Calculated properties

Q: What does MVS give for monoclinic RhNbSe2Te2 in Pm?
A: The calculated band gap is 0.00 eV.